DFT results

When CsCl-type TiRu (at 3 GPa) is calculated with r2SCAN, the density of states within about 0.2 eV of the Fermi energy is 0.227 states/eV per atom and the mean magnitude of the group velocity on the Fermi surface is 7.545 10⁵ m/s.
We ran LDA on orthorhombic Ni2OSBr2 in Pmm2, No. 25 (at 4.5 GPa) and found that its density of states within about 0.2 eV of the Fermi energy is 0.560 states/eV per atom, its spin polarization P close to the Fermi level is 9.37 % and its largest on-site spin moment is 0.201 μ_B.
We ran PBEsol on tetragonal MgAg6 in I4/mmm, No. 139 (+1% uniaxial strain along [100], other dimensions held) and found that its density of states within about 0.2 eV of the Fermi energy is 0.283 states/eV per atom, its strain energy Es is 0.633 meV per atom and its uniaxial stress σ (positive in tension) is 1.187 GPa.
We ran r2SCAN on cubic AgSb3 in Pm-3m, No. 221 (remark: doubtful) and found that its density of states within about 0.2 eV of the Fermi energy is 0.577 states/eV per atom and its mean magnitude of the group velocity on the Fermi surface is 6.926 10⁵ m/s.